Computed values

## MoW2Ge3Si3 (Amm2)
HSE results
remark: doubtful: it includes the strain energy of another functional's geometry
alloy formation enthalpy from the Fmm2 parent compounds WGeSi and MoGeSi: -1.739 meV atom⁻¹